First-principles data

Within r2SCAN meta-GGA, AuGa₂RhSr [P4/nmm] is found to have a plasma frequency of 4.47 eV, an RMS Fermi velocity of 6.07 ×10⁵ m/s, a ρλ of 15.9 ×10⁻¹⁶ Ω m², a minimum plasma frequency of 3.91 eV, an ω_p,max of 4.73 eV and a resistivity–mean free path product along the best axis of 14.2 ×10⁻¹⁶ Ω m². La₄PdRu [C2/c] was studied in r2SCAN meta-GGA, where its plasma frequency equals 2.02 eV, its RMS Fermi velocity equals 2.25 ×10⁵ m/s, its ρλ equals 29.5 ×10⁻¹⁶ Ω m², its minimum plasma frequency equals 1.86 eV, its ω_p,max equals 2.20 eV and its resistivity–mean free path product along the best axis equals 25.7 ×10⁻¹⁶ Ω m².